First-principles data

At the r2SCAN on HSE06 geometries level, the Ru interstitial in diamond cubic Si (charge +1, spin 1/2, about D2d symmetry, nucleus: Ru with 10 Si at 2.44 to 2.77 Å, part of the defect and with the most spin) (remark: not checked against measurements) shows an e²Qq/h for ¹⁰¹Ru of -61.4 MHz. According to PBEsol on HSE06 geometries, interstitial Ru in monoclinic HfO2 (P21/c) (charge -1, spin 1/2, about C1 symmetry, nucleus: Ru with 4 O at 2.04 to 2.28 Å and 5 Hf at 2.59 to 2.76 Å, part of the defect and with the most spin) (remark: not checked against measurements; this charge is never the stable one) has an e²Qq/h for ¹⁰¹Ru of 188 MHz. At the DD-PBE0 on HSE06 geometries level, a Ru dopant on a Zn site in wurtzite OZn (P6_3mc) (charge +3, spin 1/2, about Cs symmetry, nucleus: Ru with 5 O at 1.77 to 2.08 Å, part of the defect and with the most spin) (remark: not checked against measurements) shows an e²Qq/h for ¹⁰¹Ru of -286 MHz.